Simulation summary

the Σ11 (332)[1-10] symmetric tilt grain boundary in diamond-cubic Ge / DFT (r2SCAN) (remark: may depend on the cell's size) / shortest Ge-Ge distance 2.38 Å